Calculated properties

Compound, System, Method, Remark, Result
shorted metal-ferroelectric-metal structure of Pca2_1 ZrO₂(001) with Ti-terminated TiN(111) as top and bottom electrodes, "8 cation planes thick, rock-salt TiN strained to fit the film, abrupt single-domain model, polarization counted from cubic fluorite, with 1/2 O added and 1/2 H added for each outermost cation at its top interface, at the bottom electrode", r²SCAN+rVV10, "this method missed its lab check; a band edge is near the Fermi level in r2SCAN+rVV10, so carriers may spill into the film; electrons in the film probably pin an interface's barrier; includes any change in the interface's bonding", change in the electron barrier on polarization switching (pointing away from the electrode minus toward it) 0.65 eV
"shorted parallel-plate capacitor made of (0001)-oriented WZ ZnO and (101)-oriented, oxygen-terminated IrO₂ electrodes", "8 cation planes thick, rutile IrO2 strained to fit the film, abrupt single-domain model", r²SCAN+rVV10, "this method missed its lab check; sensitive to spin; a band edge is near the Fermi level in r2SCAN+rVV10, so carriers may spill into the film; includes any change in the interface's bonding", change in the electron barrier on polarization switching (pointing away from the electrode minus toward it) 0.76 eV; effective screening length 0.042 Å
wurtzite Al₀.₆₇Sc₀.₃₃N(0001) film sandwiched between two Mo(110) electrodes under short-circuit boundary conditions, "8 cation planes thick, ordered alloy with zigzag chains of the rarer cation, bcc Mo strained to fit the film, single domain, with 1/3 F added for each outermost cation at its top interface, at the top electrode", TASK on r²SCAN+rVV10 geometries, the same calculation in r2SCAN+rVV10 missed its lab check; an interface reacted; includes any change in the interface's bonding, change in the electron barrier on polarization switching (pointing away from the electrode minus toward it) -0.31 eV
shorted metal-ferroelectric-metal structure of Pca2_1 Hf₀.₅Zr₀.₅O₂(001) with Ti-terminated TiN(111) as top and bottom electrodes, "8 cation planes thick, ordered alloy, rock-salt TiN strained to fit the film, abrupt single-domain model, polarization counted from cubic fluorite, with 1/6 O added for each outermost cation at its top interface, at the bottom electrode", LDA on r²SCAN+rVV10 geometries, the same calculation in r2SCAN+rVV10 missed its lab check; sensitive to spin; includes any change in the interface's bonding, change in the electron barrier on polarization switching (pointing away from the electrode minus toward it) 0.45 eV
"shorted parallel-plate capacitor made of (0001)-oriented WZ Al₀.₆₇Sc₀.₃₃N and (111)-oriented, titanium-terminated TiN electrodes", "8 cation planes thick, ordered alloy with zigzag chains of the rarer cation, rock-salt TiN strained to fit the film, single domain, with Si in place of all the outermost cations at its top interface, at the top electrode", TASK on r²SCAN+rVV10 geometries, "the same calculation in r2SCAN+rVV10 missed its lab check; the electrode is strained by up to 5.6%; an interface reacted; carriers spilled into the film in r2SCAN+rVV10, so barriers and fields reflect a pinned band edge, not the interface; includes any change in the interface's bonding", change in the electron barrier on polarization switching (pointing away from the electrode minus toward it) -2.67 eV
short-circuited Ru(0001)/Pca2_1-Hf₀.₅Zr₀.₅O₂(111)/Ru(0001) heterostructure, "6 cation planes thick, ordered alloy, hcp Ru strained to fit the film, abrupt single-domain model, polarization counted from cubic fluorite, with V in place of all the outermost cations and 1/2 O added for each outermost cation at its top interface, at the top electrode", r²SCAN+rVV10, this method missed its lab check; sensitive to spin; includes any change in the interface's bonding, change in the electron barrier on polarization switching (pointing away from the electrode minus toward it) -0.58 eV; effective screening length -0.069 Å
a shorted capacitor of polar (Pca21) HfO2 (001) between Zr-ended ZrN(111) electrodes, "8 cation planes thick, rock-salt ZrN strained to fit the film, abrupt single-domain model, polarization counted from cubic fluorite", PBEsol on r²SCAN+rVV10 geometries, the same calculation in r2SCAN+rVV10 missed its lab check; the electrode is strained by up to 6.9%; includes any change in the interface's bonding, change in the electron barrier on polarization switching (pointing away from the electrode minus toward it) 0.38 eV